Computed values

Calculations on polar orthorhombic (Pca21) HfO2 with Ce on 6.25% of the cation sites (polar-phase (001) in-plane lattice, ε∥ = -2%, this phase in its lowest-energy epitaxial orientation, single quasirandom Hf30Ce2O64 supercell) with r²SCAN+rVV10 yield an average Bader charge of Ce of 2.41 e, an average Bader charge of Hf of 2.73 e and an average Bader charge of O of -1.35 e.

Calculations on polar orthorhombic (Pca21) ZrO2 with Ce on 6.25% of the cation sites (no applied stress, one SQS realization with cell contents Zr30Ce2O64) with r²SCAN+rVV10 yield an average Bader charge of Ce of 2.41 e, an average Bader charge of Zr of 2.69 e and an average Bader charge of O of -1.34 e.

With r²SCAN+rVV10, we obtain for monoclinic P21/c Hf0.5Zr0.5O2 doped with 12.5% Ce on the cation sites (polar-phase (111) in-plane lattice, ε∥ = +2%, this phase in its lowest-energy epitaxial orientation, single quasirandom Hf14Zr14Ce4O64 supercell) an average Bader charge of Ce of 2.40 e, an average Bader charge of Hf of 2.72 e, an average Bader charge of Zr of 2.68 e and an average Bader charge of O of -1.33 e.

With r²SCAN+rVV10, we obtain for polar orthorhombic (Pca21) Hf0.5Zr0.5O2 with Ce on 6.25% of the cation sites ((001) film, in-plane biaxial strain -3%, a single quasi-random Hf15Zr15Ce2O64 configuration) an average Bader charge of Ce of 2.40 e, an average Bader charge of Hf of 2.72 e, an average Bader charge of Zr of 2.68 e and an average Bader charge of O of -1.34 e.

Calculations on polar orthorhombic (Pca21) ZrO2 with Ce on 6.25% of the cation sites ((111) film, in-plane biaxial strain 0%, a single quasi-random Zr30Ce2O64 configuration) with r²SCAN+rVV10 yield an average Bader charge of Ce of 2.41 e, an average Bader charge of Zr of 2.69 e and an average Bader charge of O of -1.34 e.

Calculations on Ce-doped tetragonal ZrO2 (P42/nmc) with 12.5% of the cation sites substituted (polar-phase (111) in-plane lattice, ε∥ = -2%, this phase in its lowest-energy epitaxial orientation, single quasirandom Zr28Ce4O64 supercell) with r²SCAN+rVV10 yield an average Bader charge of Ce of 2.41 e, an average Bader charge of Zr of 2.69 e and an average Bader charge of O of -1.33 e.

Calculations on polar orthorhombic (Pca21) ZrO2 with Ce on 25% of the cation sites (no applied stress, one SQS realization with cell contents Zr24Ce8O64) with r²SCAN+rVV10 (remark: the polar phase is strongly distorted) yield an average Bader charge of Ce of 2.41 e, an average Bader charge of Zr of 2.69 e and an average Bader charge of O of -1.31 e.